Calculated properties

Mn migration by the interstitial mechanism in W2C (P-31m) was studied in RPBE on r2SCAN geometries, where its magnetic moment of Mn (at the transition state) equals 1.31 μB.
Within rev-vdW-DF2 on r2SCAN+rVV10 geometries, one Cl2 molecule in amorphous GeS2 (at one cell's bottleneck, centred 1.77 Å from the nearest atom of the undisturbed glass, closest contact Cl to S 3.04 Å) (remark: not checked against measurements; a learned potential made the glass; for the intact gas, which may also react with the glass; the gas reacts beyond the saddle; the barrier is only a lower bound for its path) is found to have a barrier to permeation (highest point of the easiest path through the glass, relative to the free gas) of 0.37 eV and a barrier to diffusion (highest point of the easiest path through the glass, relative to the lowest site) of 0.88 eV.
An In atom (neighbours O at 2.08, 2.14, 2.24 and 2.28 Å; H at 1.87 Å; nearest metal In at 3.12 Å; 1.87 Å from the defect) at an O vacancy holding one H (charge +1; as H on metal; the missing O was bonded to 3 In and 1 Zn; nearest metals In at 2.2 Å, In at 2.3 Å, Zn at 2.7 Å, In at 2.7 Å and Zn at 3.6 Å) in amorphous indium gallium zinc oxide with an atomic ratio of In:Ga:Zn = 10:1:1 was studied in r²SCAN (remark: not checked against measurements; a learned potential made the glass; without the cell's charged background, about 0.2 eV higher per unit of positive charge; with the core hole its sign may differ), where its initial-state In 1s binding-energy shift (relative to its element's mean in the defect-free film) equals 0.84 eV and its initial-state In 1s binding-energy shift (relative to the same atom without the defect) equals 0.18 eV.
Within PBEsol ΔSCF on r2SCAN+rVV10 geometries, an F atom (bonded to W; one of 3 alike) of intact adsorbed WF6 on F/a-HfO2 at 6.7 F atoms nm⁻² (adsorbate coverage of 0.84 per nm²) (remark: not checked against measurements; one small patch, and a learned potential made the glass; the surface is metastable, as it has a lower form; a bond of the surface opens) is found to have a core-level F 1s binding-energy shift (relative to F bonded to W in gaseous WF6) of -2.54 eV.
Within r²SCAN, an extra Ar atom in amorphous WN (mean over cells, at the most stable site) (remark: a most stable site has a host atom moved to another place, and a lower one may have been missed; a learned potential made the glass) is found to have a distance from Ar to the nearest host atom of 2.54 Å and a coordination number of Ar of 7.7.
One impact of a neutral 25 eV Ar atom on Si(111):H (1 H on each outermost Si) (impinging normally, impact parameters 1.72 Å (H, 1.5 Å above the top) and 1.72 Å (Si, at the top), slab 0 K, depth below the host's uppermost atom, negative if above) was studied in r2SCAN molecular dynamics (remark: one trajectory, not a mean), where its depth of the projectile (at 1.2 fs) equals -3.92 Å, its depth of the projectile (at 7.1 fs) equals -3.27 Å, its depth of the projectile (at 13 fs) equals -2.62 Å, its depth of the projectile (at 19 fs) equals -1.98 Å, its depth of the projectile (at 25.1 fs) equals -1.34 Å and its depth of the projectile (at 31.4 fs) equals -0.73 Å.
Within HSE06 on r2SCAN geometries, an O atom (bonded to 4 In; 3.47 Å from the defect) at an O vacancy with one H 2.5 Å away (charge -1; as H on metal; the missing O was bonded to 3 In and 1 Zn; the metals nearest to the vacant site are In at 1.6 Å, In at 1.8 Å, Zn at 2.7 Å, In at 2.7 Å and In at 3.3 Å) in amorphous indium gallium zinc oxide with an atomic ratio of In:Ga:Zn = 5:1:3 (remark: such values missed their lab check; a learned potential made the glass; metals trap two of the electrons, and in HSE06 such forms are almost never as stable as charge +1) is found to have a quadrupole coupling C_Q of ¹⁷O of 3.98 MHz.
Within r2SCAN with a full core hole, an O atom (neighbours Ga at 1.86 Å (which has 4 O), In at 2.05 Å (5 O), Ga at 2.23 Å (5 O)) in amorphous indium gallium zinc oxide with an atomic ratio of In:Ga:Zn = 2:3:1 (no defects, quench #6, broadening = 1 eV, energy calibrated to expt. ZnO peak) (remark: not checked against measurements; a learned potential made the glass) is found to have a peak cross-section of the O K-edge absorption (1st of 3 peaks) of 1.07 Mb, a peak cross-section of the O K-edge absorption (2nd of 3 peaks) of 0.85 Mb and a peak cross-section of the O K-edge absorption (3rd of 3 peaks) of 0.37 Mb.
*CH3N(CH)CH2 → *CH3NCH2 + *CH on the Al-terminated (10-11) facet of Ni2Al3 was studied in optB88-vdW//rev-vdW-DF2 (remark: not checked against measurements), where its reaction energy (each species adsorbed separately) equals -1.46 eV.
An O atom (neighbours Ga at 1.95 Å (which has 4 O), In at 2.23 Å (6 O), In at 2.24 Å (5 O), In at 2.35 Å (6 O); 2.42 Å from the defect) at an O vacancy (charge 0; the missing O was bonded to 2 In and 1 Ga; nearest metals In at 1.9 Å, In at 2.1 Å, Ga at 2.2 Å, In at 3.6 Å and In at 3.6 Å) in amorphous In-Ga oxide (In:Ga = 2:1) (1 eV broadening, energy scale calibrated to ZnO's measured peak) was studied in LAK with a full core hole on r2SCAN geometries (remark: such values missed their lab check; a learned potential made the glass; it may ionize in a larger cell), where its onset of the O K-edge absorption (where the cross-section reaches 0.25 Mb) equals 531.30 eV, its centroid of the O K-edge absorption (over 528 to 548 eV) equals 538.12 eV, its peak energy of the O K-edge absorption (1st of 2 peaks) equals 533.4 eV and its peak energy of the O K-edge absorption (2nd of 2 peaks) equals 539.0 eV.
Within r2SCAN+rVV10//rev-vdW-DF2, the reaction Ru(EtCp)(dmpd)* → Ru(EtCp)* + dmpd* on Ru(10-15) precovered with 1.2 dmpd per nm² (1.69 nm² cell, dmpd: 2,4-dimethylpentadienyl) (remark: the same calculation in rev-vdW-DF2 missed its lab check on clean surfaces' barriers) is found to have an activation barrier from the adsorbed reactant of 0.16 eV and an energy of the transition state relative to the gas-phase reactant of -2.53 eV.
One NH3 molecule in organosilicate glass (SiCOH) with one methyl group to three Si (modelled as Si30C10O55H30) (at one cell's bottleneck, centred 1.11 Å from the nearest atom of the undisturbed glass, closest contact H to H 2.08 Å, at the transition state) was studied in r2SCAN+rVV10 (remark: the glass is a bond-switching model; a lower path may be missing; the top is approximate, as no saddle converged), where its Bader charge of the molecule equals 0.01 e, its longest bond length in the molecule equals 1.018 Å, its largest displacement of an atom of the glass equals 1.82 Å and its strain energy of the glass equals 0.53 eV.
Within r2SCAN+rVV10//rev-vdW-DF2, adsorbed H atom on the Si-terminated (110) surface of Mo3Si carrying 11.8 preadsorbed Si per nm² (slab cell with a surface area of 1.35 nm²) (remark: the same calculation in rev-vdW-DF2 missed its lab check on clean surfaces; the surface itself rearranges) is found to have a formation energy (against H2(g)) of -0.42 eV and a change in adsorption energy from the clean surface (positive if weaker) of -0.28 eV.
S on C's site next to a vacancy of C in 4H-SiC (P63mc) (4H polytype, charge +1, spin 1/2, on the hexagonal site of C and the quasi-cubic site of C, about Cs symmetry, nucleus: S with 4 Si at 2.15 to 2.44 Å, part of the defect, 3.48 Å from the atom with the most spin) was studied in PBEsol on HSE06 geometries (remark: the isotropic part lacks core polarization), where its isotropic ³³S hyperfine coupling a equals -4.35 MHz and its axial ³³S hyperfine coupling b (A∥ = a + 2b) equals -0.17 MHz.
A PKA on the Al sublattice of AlAs (aluminum arsenide) (#216) (one simulation of a primary knock-on atom with 4 bonds to arsenic, 0 K cell of 144 atoms, launched with 24.8 eV roughly 3° off [111] and 3° from head-on toward a bonded neighbor, launch line passing 0.1 Å from the arsenic atom 2.5 Å ahead) was studied in r2SCAN molecular dynamics, where its distance of the struck atom from its site (at 409.22 fs) equals 4.60 Å and its distance of the struck atom from its site (at 608.88 fs) equals 5.14 Å.
the aqueous equilibrium [Au(CH3N5)(OH)(H2O)2]²⁺ + CH2N5⁻ ⇌ [Au(CH3N5)2(OH)2]⁺ + H2O (ligand, in any protonation state: 5-aminotetrazolate) was studied in ωB97M-V/SMD//B3LYP-D4 with 12 explicit outer waters plus a DLPNO-CCSD(T) correction found without them (remark: the same calculation in ωB97M-V/SMD missed its lab check; the method's mean absolute error on like measurements is 2.3 log units), where its log10 of the binding constant at 25 °C equals 12.4.
Within PBEsol ΔSCF on r2SCAN+rVV10 geometries, an O atom (in Cl2HOV; bonded to H and V; accepting an H bond from O) of the adsorbed product of the step O-VCl3* + H2O + H2O → O-VCl2(OH)* + HCl + H2O (earlier: VCl4 binds at O-H and loses Cl as HCl) on α-cristobalite SiO2(101) with 4.9 single silanols per nm² (coverage 0.61 per nm²) (remark: its lab check passed, but had no case like this; the product may have lower forms) is found to have a core-level O 1s binding energy (from the vacuum level of the adsorbate-free surface, calibrated to one measured line) of 537.92 eV and a core-level O 1s binding-energy shift (relative to the substrate's own line) of -0.02 eV.
Within transition-state theory on r2SCAN+rVV10, one adsorbed Fe atom on an Re(0001) substrate (remark: this method missed its lab check on barriers) is found to have a rate per path of hopping in the easiest direction (25 °C) of 9.8e+08 s⁻¹, a rate per path of hopping in the easiest direction (100 °C) of 4.8e+09 s⁻¹, a rate per path of hopping in the easiest direction (250 °C) of 2.9e+10 s⁻¹ and a rate per path of hopping in the easiest direction (400 °C) of 8e+10 s⁻¹.
Within RPBE, Si at the Σ11(332)[1-10] STGB in bcc W (GB solute coverage = 1.06 atoms nm⁻²) (remark: the same calculation in r2SCAN missed its lab check) is found to have a segregation energy from its most stable site in bulk W (negative if bound) (most stable site) of -1.16 eV.
A C atom (in C2H3O2; bonded to 2 O and C) of reacted acetic acid (split into C2H3O2 (on Y) and H (on O)) on hydroxylated bixbyite Y2O3(111), with 3.1 bridging OH per nm² (coverage 0.52 per nm²) was studied in HSE06 ΔSCF on r2SCAN+rVV10 geometries (remark: its lab check passed, but had no case like this; other products may be lower; less sure, as electrons probably drifted into a level that the hole pulls down), where its core-level C 1s binding energy (from the vacuum level of the adsorbate-free surface, calibrated to one measured line) equals 293.07 eV.
O-vacancy defect in an a-In-Sc-O film composition of In:Sc = 5:1 (atomic) (electron chemical potential at the CBM, 10 sampled sites that can bind excess electrons) was studied in DD-PBE0 (remark: a learned potential made the glass; not checked against measurements), where its share of sites whose stable charge is 0 equals 50 % and its share of sites whose stable charge is +2 equals 50 %.
The Ca–Y complex (Ca_{Al}–Y_{Al}) in wurtzite aluminum nitride (charge +1, spin 1, about Cs symmetry, nucleus: N with 4 Al at 1.85 to 1.90 Å, 2.79 Å from the atom with the most spin, mean of 2 alike) was studied in DD-PBE0 on HSE06 geometries (remark: the sign means little, as η is near 1), where its quadrupole coupling eQVzz/h of ¹⁴N equals 0.14 MHz.
an additional tantalum atom in the amorphous SiO2 matrix (charge state +1, averaged over cells) was studied in r²SCAN (remark: this method missed its lab check; a learned potential made the glass; a lower path may be missing; an electronic state is unsure), where its barrier to migrate 10 Å from its lowest site equals 3.61 eV.
An O atom (bonded to 1 Ga and 2 Zn; 3.57 Å from the defect) at interstitial H (charge -1; as a hydroxyl; nearest metals Ga at 2.5 Å, Ga at 2.7 Å, Ga at 3.1 Å, Ga at 3.3 Å and Ga at 3.3 Å) in amorphous Ga-Zn oxide (Ga:Zn = 2:1) was studied in LAK on r2SCAN geometries (remark: such values missed their lab check; a learned potential made the glass; metals trap two of the electrons; includes a lasting rearrangement of the glass), where its quadrupole coupling C_Q of ¹⁷O equals 4.94 MHz.
Within a mean-field microkinetic model on rev-vdW-DF2 (worse than guessing on published processes), thermal ALD of ZrAl3 on Al-terminated D023-ZrAl3(110) from ZrCpCl3, then Al(CH3CH(CH2)CH3)3 (doses: 10 Pa for 2 s then 100 Pa for 10 s, with 5 s purges) (remark: this model missed its lab check; the model has no sink for the precursor's carbon, so any that stays limits growth; the cycles deposit an excess of the co-reactant's metal, with solid C favoured; the co-reactant alone keeps depositing its own metal; not yet steady) is found to have a net Al growth per cycle (300 °C) of 33 atoms/nm², a net Zr growth per cycle (300 °C) of 0.00 atoms/nm², a net Al growth per cycle (400 °C) of 240 atoms/nm² and a net Zr growth per cycle (400 °C) of 0.00 atoms/nm².
Within PBEsol, the Σ5 (310)[001] symmetric tilt grain boundary in fcc Ag (tension along z (GB normal) at 0 K, ε_xx = ε_yy = 0, 40-site bicrystal, min. width 4.1 Å, inter-GB distance 13 Å, ENCUT = 450 eV, ε_zz referred to the pure bicrystal length, σ_zz > 0 for tension) (remark: not fully relaxed) is found to have a normal stress (at 18% strain) of 7.0 GPa and a normal stress (at 21% strain) of 6.6 GPa.
An O atom (bonded to 2 Ga; to 3 Ga without the defect; 1.63 Å from the defect) at an O vacancy (charge +2; the missing O was bonded to 3 Ga; nearest metals Ga at 1.8 Å, Ga at 2.0 Å, Ga at 2.3 Å, Ga at 2.5 Å and Ga at 3.2 Å) in non-crystalline In-Ga oxide of metal composition In:Ga = 1:5 was studied in LAK on r2SCAN geometries (remark: such values missed their lab check; a learned potential made the glass; includes a lasting rearrangement of the glass), where its quadrupole coupling C_Q of ¹⁷O equals -4.90 MHz.
Within r²SCAN, vacancy-assisted Zr migration in TiSi2 (titanium disilicide) (#63) (replacing titanium, paired with a titanium vacancy, with a < c < b) (remark: not checked against measurements) is found to have a solute-vacancy binding energy (positive if they attract) of 0.06 eV.
Within HSE06-D3//r2SCAN+rVV10, HNMe2 adsorbed on diamond(111), with one H on each top C atom (coverage 1.14 × 10¹⁴ cm⁻², molecular state) (remark: not checked against measurements) is found to have an adsorption energy (negative if bound) of -0.29 eV.
the reaction OH* → H* + O* on Al-terminated NiAl(100) was studied in rev-vdW-DF2 (remark: not checked against measurements), where its reaction energy (each species adsorbed separately) equals -0.44 eV.
Within TASK, an As vacancy near the interface of pseudomorphic Al0.25Ga0.75As on GaAs(001) (5.0 Å into the Al0.25Ga0.75As from interface 1, at a site bonded to 1 Al + 3 Ga) (remark: one site in one model; includes a wider rearrangement of the stack; the same calculation in HSE06 missed its lab check) is found to have a transition level above valence band of GaAs (+1/-1) of 0.62 eV.
The O atom (of those within 4 Å) whose 1s level changes most at interstitial H (charge -1) in amorphous In-Ga-Zn oxide (In:Ga:Zn = 1:3:6) was studied in HSE06 ΔSCF on r2SCAN geometries (remark: not checked against measurements; a learned potential made the glass; some sites include a lasting rearrangement of the glass; most sites probably have a lower form), where its scatter (1σ) of the core-level O 1s binding-energy shift (over 32 sites) equals 0.48 eV.